At the HSE06 level, AgLaSrSe3 in C2/m, No. 12 (ε_biax = -1.5% in the (010) plane) shows an a of 18.54 angstrom, a cell length b of 4.292 angstrom, a c-axis length of 8.589 angstrom, a crystallographic density Dx of 5.726 g cm⁻³, an average nearest-neighbor distance of 2.877 angstrom and a smallest first-neighbour distance of silver of 2.673 angstrom.